{"compound": "CaPtSi", "space_group": "P213", "system": "(210) surface, slab: large", "method": "BEEF-vdW, on RPBE's structures", "BEEF-vdW hydrogen adsorption energy E_ads [eV]": -0.28}
{"compound": "ordered Ta0.5Nb0.5Si2", "space_group": "F222", "system": "(101) surface plane, slab: large", "method": "BEEF-vdW, on RPBE's structures", "BEEF-vdW hydrogen adsorption energy E_ads [eV]": -0.23}
{"compound": "PtCu8", "space_group": "I4/mmm", "system": "(301) surface plane, slab: large", "method": "BEEF-vdW, on RPBE's structures", "BEEF-vdW hydrogen adsorption energy E_ads [eV]": -0.15, "BEEF-vdW sulfur adsorption energy E_ads [eV]": -1.10, "ΔE_H* − ΔE_S* from BEEF-vdW [eV]": 0.95}
{"compound": "ordered PtSn0.25Si0.75", "space_group": "P21", "system": "(100) surface plane, slab: large", "method": "BEEF-vdW, on RPBE's structures", "BEEF-vdW hydrogen adsorption energy E_ads [eV]": -0.62, "BEEF-vdW adsorption energy of CO [eV]": -0.41, "hydrogen adsorption energy minus CO adsorption energy calculated with the BEEF-vdW functional [eV]": -0.21}
{"compound": "HfTi2CN2", "space_group": "P-3m1", "system": "(01-12) surface plane, slab: large", "method": "BEEF-vdW, on RPBE's structures", "BEEF-vdW hydrogen adsorption energy E_ads [eV]": -0.13}
{"compound": "D019 Ni3Sn", "system": "(0001) surface plane, slab: large", "method": "BEEF-vdW, on RPBE's structures", "BEEF-vdW hydrogen adsorption energy E_ads [eV]": -0.64, "BEEF-vdW sulfur adsorption energy E_ads [eV]": -1.71, "ΔE_H* − ΔE_S* from BEEF-vdW [eV]": 1.07}
{"compound": "ScPd2Al", "space_group": "I4/mmm", "system": "(114) surface plane, slab: large", "method": "BEEF-vdW, on RPBE's structures", "BEEF-vdW hydrogen adsorption energy E_ads [eV]": -0.24, "BEEF-vdW adsorption energy of CO [eV]": -1.18, "hydrogen adsorption energy minus CO adsorption energy calculated with the BEEF-vdW functional [eV]": 0.94}
{"compound": "TiVN2", "space_group": "R-3m", "system": "(10-14) surface, slab: large", "method": "BEEF-vdW, on RPBE's structures", "remark": "relaxed again into space group C2/c", "BEEF-vdW hydrogen adsorption energy E_ads [eV]": 0.31}
{"compound": "TiNbPt3", "space_group": "I4mm", "system": "(001) surface plane, slab: large", "method": "BEEF-vdW, on RPBE's structures", "BEEF-vdW hydrogen adsorption energy E_ads [eV]": 0.15}
{"compound": "Hf2HTe", "space_group": "P4/nmm", "system": "(001) surface plane, slab: large", "method": "BEEF-vdW, on RPBE's structures", "BEEF-vdW hydrogen adsorption energy E_ads [eV]": -0.40, "BEEF-vdW sulfur adsorption energy E_ads [eV]": 1.05, "ΔE_H* − ΔE_S* from BEEF-vdW [eV]": -1.44}
{"compound": "Rh5IrAs3", "space_group": "I-4m2", "system": "(103) surface plane, slab: large", "method": "BEEF-vdW, on RPBE's structures", "BEEF-vdW hydrogen adsorption energy E_ads [eV]": -0.33, "BEEF-vdW sulfur adsorption energy E_ads [eV]": -1.02, "ΔE_H* − ΔE_S* from BEEF-vdW [eV]": 0.69}
{"compound": "BiPtTe", "space_group": "P-3m1", "system": "(0001) surface plane", "method": "BEEF-vdW, on RPBE's structures", "BEEF-vdW hydrogen adsorption energy E_ads [eV]": 0.67}
{"compound": "Cu11Au7Si2", "space_group": "C2/m", "system": "(100) surface plane, slab: large", "method": "BEEF-vdW, on RPBE's structures", "BEEF-vdW hydrogen adsorption energy E_ads [eV]": 0.31, "BEEF-vdW oxygen adsorption energy E_ads [eV]": 1.92, "ΔE_H* − ΔE_O* from BEEF-vdW [eV]": -1.61}
{"compound": "α-Pt12Si5", "system": "(100) surface plane", "method": "BEEF-vdW, on RPBE's structures", "BEEF-vdW hydrogen adsorption energy E_ads [eV]": -0.14, "BEEF-vdW adsorption energy of CO [eV]": -1.43, "hydrogen adsorption energy minus CO adsorption energy calculated with the BEEF-vdW functional [eV]": 1.28}
{"compound": "Hf2Zr3Ru4Pt2", "space_group": "I4/mmm", "system": "(001) surface plane, slab: large", "method": "BEEF-vdW, on RPBE's structures", "BEEF-vdW hydrogen adsorption energy E_ads [eV]": -0.28, "BEEF-vdW adsorption energy of OH [eV]": 0.05, "hydrogen adsorption energy minus OH adsorption energy calculated with the BEEF-vdW functional [eV]": -0.33}
{"compound": "Ti2GaAl4Ge", "space_group": "Cmmm", "system": "(011) surface, slab: large", "method": "BEEF-vdW, on RPBE's structures", "BEEF-vdW hydrogen adsorption energy E_ads [eV]": -0.28, "BEEF-vdW nitrogen adsorption energy E_ads [eV]": -1.46, "ΔE_H* − ΔE_N* from BEEF-vdW [eV]": 1.18}
{"compound": "Pd3Au3Zn2Al4", "space_group": "P-3m1", "system": "(01-14) surface plane, slab: large", "method": "BEEF-vdW, on RPBE's structures", "BEEF-vdW hydrogen adsorption energy E_ads [eV]": 0.36, "BEEF-vdW adsorption energy of CO [eV]": -0.48, "hydrogen adsorption energy minus CO adsorption energy calculated with the BEEF-vdW functional [eV]": 0.83}
{"compound": "Fe4ZnGa", "space_group": "C2/m", "system": "(001) surface plane, slab: large", "method": "BEEF-vdW, on RPBE's structures", "BEEF-vdW hydrogen adsorption energy E_ads [eV]": -0.34, "BEEF-vdW nitrogen adsorption energy E_ads [eV]": -0.61, "ΔE_H* − ΔE_N* from BEEF-vdW [eV]": 0.27}
{"compound": "Zr5Al3N", "space_group": "P63/mcm", "system": "(10-10) surface", "method": "BEEF-vdW, on RPBE's structures", "BEEF-vdW hydrogen adsorption energy E_ads [eV]": -0.73}
{"compound": "SrY2Rh9", "space_group": "R-3m", "system": "(0001) surface plane", "method": "BEEF-vdW, on RPBE's structures", "BEEF-vdW hydrogen adsorption energy E_ads [eV]": -0.61, "BEEF-vdW adsorption energy of CH3 [eV]": 0.43, "hydrogen adsorption energy minus CH3 adsorption energy calculated with the BEEF-vdW functional [eV]": -1.04}
{"compound": "HfTi2ZnGa6Al2", "space_group": "Pmmm", "system": "(113) surface plane, slab: large", "method": "BEEF-vdW, on RPBE's structures", "BEEF-vdW hydrogen adsorption energy E_ads [eV]": -0.32, "BEEF-vdW nitrogen adsorption energy E_ads [eV]": -0.90, "ΔE_H* − ΔE_N* from BEEF-vdW [eV]": 0.58}
{"compound": "Ta3S4", "space_group": "P63/m", "system": "(10-10) surface, slab: large", "method": "BEEF-vdW, on RPBE's structures", "BEEF-vdW hydrogen adsorption energy E_ads [eV]": -1.06}
{"compound": "TiTaC2", "space_group": "R-3m", "system": "(10-14) surface, slab: large", "method": "BEEF-vdW, on RPBE's structures", "BEEF-vdW hydrogen adsorption energy E_ads [eV]": 0.15}
{"compound": "Ti2ZnN", "space_group": "Cmcm", "system": "(010) surface plane", "method": "BEEF-vdW, on RPBE's structures", "BEEF-vdW hydrogen adsorption energy E_ads [eV]": -0.48}
{"compound": "Pt8Te", "space_group": "P-3m1", "system": "(0001) surface plane, slab: large", "method": "BEEF-vdW, on RPBE's structures", "BEEF-vdW hydrogen adsorption energy E_ads [eV]": -0.15, "BEEF-vdW adsorption energy of OOH [eV]": 3.85, "hydrogen adsorption energy minus OOH adsorption energy calculated with the BEEF-vdW functional [eV]": -4.00}
{"compound": "Cu3SbTe4", "space_group": "I-42m", "system": "(102) surface, slab: large", "method": "BEEF-vdW, on RPBE's structures", "BEEF-vdW hydrogen adsorption energy E_ads [eV]": 0.06, "BEEF-vdW adsorption energy of CO [eV]": -0.59, "hydrogen adsorption energy minus CO adsorption energy calculated with the BEEF-vdW functional [eV]": 0.65}
{"compound": "Rh15IrAs8", "space_group": "P-42m", "system": "(112) surface plane, slab: large", "method": "BEEF-vdW, on RPBE's structures", "BEEF-vdW hydrogen adsorption energy E_ads [eV]": -0.34, "BEEF-vdW sulfur adsorption energy E_ads [eV]": -0.84, "ΔE_H* − ΔE_S* from BEEF-vdW [eV]": 0.50}